A (0001) thin film of PbTi₃ (about 10 Å thick, with Al for the outermost Pb) was studied in WC, where its magnetic moment equals 0.25 μB per atom.
orthorhombic CSi₂₂Sn (space group Amm2, orthorhombic) was studied in GFN1-xTB (tight binding), where its average volume per atom equals 21.1 A^3/atom.